DFT results

O vacancy near the interface of orthorhombic HfO2(100) on amorphous SiO2, d = 5.7 Å from interface 1 into a-SiO2, local coordination 2 × Si by HISS (remark: one site in one model; includes a wider rearrangement of the stack; not converged with the cell's size; the same calculation in HSE06 missed its lab check) -> effective U for charge state 0 3.97 eV, effective U for charge state -1 -0.61 eV
Si-site vacancy in the interface region of SiO2 on a 4H-SiC(11-20) substrate, on the 4H-SiC side, 2.3 Å from interface 1, site with 4 C nearest neighbors by HSE06 (remark: one site in one model; the defect moves or rebonds away from this site; a broken-symmetry spin state; this method missed its lab check) -> effective U for charge state -1 0.47 eV
interstitial O near the interface of amorphous HfO2 on amorphous InGaZnO4, 3.2 Å into the amorphous HfO2 from interface 2, bonded to 1 Hf + 1 O at charge +2, bonded to 1 Ga + 2 In + 1 Zn at charge -2 by r²SCAN (remark: one site in one model; the defect moves or rebonds away from this site; its depth differs with its charge; the same calculation in HSE06 missed its lab check) -> effective U for charge state 0 1.85 eV
nitrogen interstitial close to the SiO2/Si3N4 interface, site in a-SiO2 at 1.7 Å from interface no. 1, coordinated by 3 Si in the +1 state and by 2 Si in the -3 state by HISS (remark: one site in one model; includes a wider rearrangement of the stack; the defect moves or rebonds away from this site; not converged with the cell's size; its depth differs with its charge; the same calculation in HSE06 missed its lab check) -> effective U for charge state 0 1.23 eV, effective U for charge state -1 0.76 eV, effective U for charge state -2 0.14 eV